DFT results

Zn3Al5 in P2/m, Mg substituting for Zn (next to 8 Al and 4 Zn), 1 in 12
functional: LDA
remark: doubtful: the k-mesh, or the interpolation on it, may be too coarse
electronic density of states near the Fermi level (within about 0.4 eV): 0.322 states/eV per atom

Si4CGe3 in Cm, No. 8
functional: r2SCAN
electronic density of states near the Fermi level (within about 0.4 eV): 0.062 states/eV per atom

SnGe in R-3m, No. 166, neutral germanium vacancy defect, simulation box of 28 atoms
functional: SCAN
electronic density of states near the Fermi level (within about 0.4 eV): 0.277 states/eV per atom

fluorite-type cobalt disilicide
functional: r²SCAN+rVV10
electronic density of states near the Fermi level (within about 0.4 eV): 0.340 states/eV per atom

Sc2Nb2BC in Cm, No. 8, hafnium incorporated on the scandium sublattice (site 3 of 3), 25% Hf doping
functional: PBE
electronic density of states near the Fermi level (within about 0.4 eV): 0.546 states/eV per atom

SrIr2 in Fd-3m, No. 227, nickel incorporated on the iridium sublattice, site fraction 1/16
functional: PBE
electronic density of states near the Fermi level (within about 0.4 eV): 0.966 states/eV per atom

AlB2-type yttrium diboride in P6/mmm, No. 191, neutral boron vacancy defect, simulation box of 24 atoms
functional: PBEsol
electronic density of states near the Fermi level (within about 0.4 eV): 0.333 states/eV per atom

Hf4C3N in Pm-3m, No. 221, boron incorporated on the carbon sublattice, site fraction 1/12
functional: PBEsol
electronic density of states near the Fermi level (within about 0.4 eV): 0.187 states/eV per atom

Ti2NbVO8 in P1, No. 1
functional: PBEsol
electronic density of states near the Fermi level (within about 0.4 eV): 0.389 states/eV per atom
spin polarization around the Fermi energy: 72.90 %
maximum local spin moment: 1.147 Bohr magnetons
mixing energy relative to TiVO4 and TiNbO4 in the Pc structure: -20.39 meV/atom

NbW3Se8 in P-6m2, No. 187, iodine incorporated on the selenium sublattice (site 2 of 4), site fraction 1/24
functional: r²SCAN+rVV10
electronic density of states near the Fermi level (within about 0.4 eV): 0.274 states/eV per atom

TaMoSe4 in P-6m2, No. 187, neutral hydrogen interstitial, simulation box of 24 atoms
functional: PBE
electronic density of states near the Fermi level (within about 0.4 eV): 0.264 states/eV per atom

Ni2CuAl3 in P4mm, No. 99
functional: r2SCAN
electronic density of states near the Fermi level (within about 0.4 eV): 0.307 states/eV per atom

Pb (lead) in Fm-3m, No. 225
functional: SCAN
remark: doubtful
electronic density of states near the Fermi level (within about 0.4 eV): 0.481 states/eV per atom

BaPbV2Se6 in P-6m2, No. 187
functional: PBE
electronic density of states near the Fermi level (within about 0.4 eV): 0.682 states/eV per atom
spin polarization around the Fermi energy: 61.71 %
maximum local spin moment: 0.996 Bohr magnetons

Hf3Zr2C5 in R-3m, Sc substituting for Zr, 16.7% Sc
functional: PBEsol
electronic density of states near the Fermi level (within about 0.4 eV): 0.166 states/eV per atom

Sn2CGe in R3m, No. 160
functional: r2SCAN
electronic density of states near the Fermi level (within about 0.4 eV): 0.175 states/eV per atom

Ni4GeSi3 in Amm2, No. 38, aluminum incorporated on the silicon sublattice (6-fold site), 16.7% Al doping
functional: LDA
electronic density of states near the Fermi level (within about 0.4 eV): 0.239 states/eV per atom

MgCd3O4 in Pm-3m, No. 221
functional: PBE
electronic density of states near the Fermi level (within about 0.4 eV): 0.026 states/eV per atom

WCrAl10 in P312, No. 149
functional: r2SCAN
electronic density of states near the Fermi level (within about 0.4 eV): 0.223 states/eV per atom

C15 ZrMo2 in Fd-3m, No. 227, tungsten incorporated on the zirconium sublattice, site fraction 1/8
functional: r2SCAN
electronic density of states near the Fermi level (within about 0.4 eV): 0.588 states/eV per atom

B2 CoAl in Pm-3m, neutral Co vacancy, 32-atom cell
functional: PBEsol
remark: doubtful: the average over energy may be far from the value at the Fermi level itself, and can even change the other way
electronic density of states near the Fermi level (within about 0.4 eV): 0.444 states/eV per atom

Pt3Se4S2 in R3, No. 146, neutral sulfur vacancy defect (site 2 of 2), simulation box of 36 atoms
functional: PBE
electronic density of states near the Fermi level (within about 0.4 eV): 0.241 states/eV per atom

Al2NP in R-3m, No. 166, carbon incorporated on the nitrogen sublattice, 25% C doping
functional: r²SCAN+D4
electronic density of states near the Fermi level (within about 0.4 eV): 0.156 states/eV per atom

Nb2InC MAX phase in P63/mmc
functional: LAK
electronic density of states near the Fermi level (within about 0.4 eV): 0.417 states/eV per atom

Ag2Sb2TeSe3 in I4/mmm, No. 139
functional: LDA
electronic density of states near the Fermi level (within about 0.4 eV): 0.414 states/eV per atom

Mg2Ag3In3 in P-6m2, No. 187, neutral silver self-interstitial, simulation box of 24 atoms
functional: PBE
remark: doubtful
electronic density of states near the Fermi level (within about 0.4 eV): 0.352 states/eV per atom

VCo2Sn in Fm-3m, No. 225
functional: WC
electronic density of states near the Fermi level (within about 0.4 eV): 1.053 states/eV per atom
spin polarization around the Fermi energy: 29.24 %
maximum local spin moment: 1.000 Bohr magnetons

Pd2GeSi in Cm, No. 8
functional: PBEsol
electronic density of states near the Fermi level (within about 0.4 eV): 0.263 states/eV per atom

Al2B2PN3 in Pm, No. 6
functional: SCAN
remark: doubtful
electronic density of states near the Fermi level (within about 0.4 eV): 0.136 states/eV per atom

PdNiGeSi in Pmc2_1, No. 26
functional: r2SCAN
electronic density of states near the Fermi level (within about 0.4 eV): 0.269 states/eV per atom

TaNb2N3 in Amm2, No. 38
functional: MS2
electronic density of states near the Fermi level (within about 0.4 eV): 0.084 states/eV per atom

D023 zirconium trialuminide in I4/mmm, No. 139
functional: r2SCAN
electronic density of states near the Fermi level (within about 0.4 eV): 0.250 states/eV per atom